Computed values

* third TS in breaking the Si-Si bond of the silicon model cluster SiF₃-SiH₂F with HF₂⁻ ions in water, 3 further explicit waters, etchant at 1 mol/L, associative path; at this point: Si-F forms and H transfer: ωB97M-V/SMD//B3LYP-D4 Wiberg bond order between the central Si and the leaving Si 0.86, charge of the central Si in Knizia's intrinsic atomic orbital scheme 1.65 e, IAO partial charge of the leaving silicon atom 0.79 e, WBI(Si–F, forming) 0.15
* first transition state in the aqueous cleavage of the Si-Si bond of SiH(OSiH3)2-SiH3 (a cluster model of silicon's native oxide) by HF with H3O⁺, 3 further explicit waters, etchant at 1 mol/L, its parts already together, associative path; at this point: Si-F forms and 2 H transfers: ωB97M-V/SMD//B3LYP-D4 Wiberg bond order between the central Si and the leaving Si 0.94, charge of the central Si in Knizia's intrinsic atomic orbital scheme 1.20 e, IAO partial charge of the leaving silicon atom 0.35 e, WBI(Si–F, forming) 0.24
* first transition state in the aqueous cleavage of the Si-Si bond of Si(OH)F-Si on an edge of a ten-atom cage cut from silicon and capped with H, as on a (100) face (a cluster model of silicon) by F⁻ with NH4⁺, 3 further explicit waters, etchant at 1 mol/L, its parts already together, associative path; at this point: Si-F forms: ωB97M-V/SMD//B3LYP-D4 Wiberg bond order between the central Si and the leaving Si 0.90, charge of the central Si in Knizia's intrinsic atomic orbital scheme 1.18 e, IAO partial charge of the leaving silicon atom -0.03 e, WBI(Si–F, forming) 0.19
* first intermediate in the aqueous oxidation of the Si-Si bond of Si(SiH3)F2-SiH3 (a cluster model of silicon) by HO2⁻, 1 further explicit water, etchant at 1 mol/L, multistep oxidation; at this point: adduct: ωB97M-V/SMD//B3LYP-D4 Wiberg bond order between the central Si and the leaving Si 0.93, charge of the central Si in Knizia's intrinsic atomic orbital scheme 1.15 e, IAO partial charge of the leaving silicon atom 0.34 e, Wiberg bond order of the new Si–O bond 0.27
* intermediate in the aqueous oxidation of the Si-Si bond of Si(SiH3)2F-SiH3 (a cluster model of silicon) by H2O2 with NH3, 3 further explicit waters, etchant at 1 mol/L, its parts already together, multistep oxidation; at this point: adduct: ωB97M-V/SMD//B3LYP-D4 Wiberg bond order between the central Si and the leaving Si 0.94, charge of the central Si in Knizia's intrinsic atomic orbital scheme 0.60 e, IAO partial charge of the leaving silicon atom 0.36 e, Wiberg bond order of the new Si–O bond 0.42
* first transition state in the aqueous oxidation of the Si-Si bond of Si(OH)3-Si(OH)3 (a cluster model of silicon) by HO2⁻, 3 further explicit waters, etchant at 1 mol/L, multistep oxidation; at this point: Si-O forms and H transfer: ωB97M-V/SMD//B3LYP-D4 Wiberg bond order between the central Si and the leaving Si 0.79, charge of the central Si in Knizia's intrinsic atomic orbital scheme 1.46 e, IAO partial charge of the leaving silicon atom 1.39 e
* first transition state in the aqueous oxidation of the Si-Si bond of Si(OH)3-Si(SiH3)(GeH3)2 (a cluster model of SiGe) by peracetic acid, 3 further explicit waters, etchant at 1 mol/L, multistep oxidation; at this point: Si-O forms and H transfer: ωB97M-V/SMD//B3LYP-D4 Wiberg bond order between the central Si and the leaving Si 0.87, charge of the central Si in Knizia's intrinsic atomic orbital scheme 1.54 e, IAO partial charge of the leaving silicon atom -0.16 e, WBI(Si–O, forming) 0.24
* first intermediate (INT1) of the F⁻-induced Si-Si bond cleavage in Si(SiH₃)(OH)₂-SiH₃ (silicon cluster model) in water, 1 further explicit water, etchant at 1 mol/L, associative path; at this point: adduct: ωB97M-V/SMD//B3LYP-D4 Wiberg bond order between the central Si and the leaving Si 0.89, charge of the central Si in Knizia's intrinsic atomic orbital scheme 1.17 e, IAO partial charge of the leaving silicon atom 0.28 e, Wiberg bond order of the new Si–F bond 0.39
* the first transition state in the aqueous cleavage of the Si-Si bond of SiH3-SiH3 (a cluster model of silicon) by F⁻, 6 further explicit waters, etchant at 1 mol/L, associative path; at this point: Si-F forms: ωB97M-V/SMD//B3LYP-D4 Wiberg bond order between the central Si and the leaving Si 1, charge of the central Si in Knizia's intrinsic atomic orbital scheme 0.46 e, IAO partial charge of the leaving silicon atom 0.38 e, WBI(Si–F, forming) 0.12
* the second transition state in the aqueous cleavage of the Si-Si bond of SiH(OH)2-SiH3 (a cluster model of silicon) by OH⁻ with N(CH3)4⁺, 3 further explicit waters, etchant at 1 mol/L, its parts already together, associative path; at this point: Si-Si breaks: ωB97M-V/SMD//B3LYP-D4 Wiberg bond order between the central Si and the leaving Si 0.40, charge of the central Si in Knizia's intrinsic atomic orbital scheme 1.52 e, IAO partial charge of the leaving silicon atom -0.18 e
* initial transition state for cleaving the Si-Si bond of Si(SiH₃)(OH)₂-SiH₃ (cluster model of Si) with aqueous HF₂⁻, 4 further explicit waters, etchant at 1 mol/L, associative path; at this point: Si-F forms and H transfer: ωB97M-V/SMD//B3LYP-D4 Wiberg bond order between the central Si and the leaving Si 0.92, charge of the central Si in Knizia's intrinsic atomic orbital scheme 1.10 e, IAO partial charge of the leaving silicon atom 0.33 e, WBI(Si–F, forming) 0.17
* first intermediate in the aqueous cleavage of the Si-Si bond of Si(OH)3-SiH2PH2 (a cluster model of phosphorus-doped silicon) by HF2⁻, 3 further explicit waters, etchant at 1 mol/L, associative path; at this point: adduct: ωB97M-V/SMD//B3LYP-D4 Wiberg bond order between the central Si and the leaving Si 0.84, charge of the central Si in Knizia's intrinsic atomic orbital scheme 1.56 e, IAO partial charge of the leaving silicon atom 0.27 e, Wiberg bond order of the new Si–F bond 0.43